Simulation summary

| formula | symmetry | case | theory | remark | result |
|---|---|---|---|---|---|
| orthorhombic Ru3GaAl2 (010) surface | Cmmm | 12.6 Å film | DFT-LDA | - | electronic DOS in a window of about ±0.2 eV centered on the Fermi energy 0.987 states/eV per atom |
| tetragonal La2AsSb (110) surface | P4/mmm | 15.7 Å film | HSE | - | electronic DOS in a window of about ±0.2 eV centered on the Fermi energy 0.042 states/eV per atom |
| rhombohedral Ag3Al4 (11-20) surface | R-3m | 5.9 Å film | GGA-PBEsol | doubtful: the cells may differ in a second way, such as a distortion that only some of them made, so their differences needn't come from the stated change | electronic DOS in a window of about ±0.2 eV centered on the Fermi energy 0.254 states/eV per atom |
| tetragonal LiUN2 | I4_1/amd | - | PBEsol+SOC | - | electronic DOS in a window of about ±0.2 eV centered on the Fermi energy 0.901 states/eV per atom; largest atomic spin magnetic moment 0.771 Bohr magnetons; magnitude of the largest atomic orbital magnetic moment 1.195 Bohr magnetons |